Calculated properties

Q: What does r²SCAN give for zinc-blende-type AlN alloyed with Mg and Ge at cation fractions of 25% and 25%, respectively (stress-free, one quasi-random Al24Mg12Ge12N48 cell) (remark: not checked against measurements)?
A: The ΔE vs. wurtzite (B4) is 41.6 meV per formula unit.